First-principles data

r2SCAN+U predicts that Cu₂NiO₃ in Pmmn, #59 has a volume of 9.8 Å³/atom. r2SCAN+rVV10 gives ZnSeF6 in P-1 a volume of 14.6 Å³/atom. r2SCAN gives Cd2Sc2O5 in Cmcm a volume of 12.2 Å³/atom. r2SCAN predicts that Na₃Os₅Pb₂ in P2/m, #10 has a volume of 21.9 Å³/atom.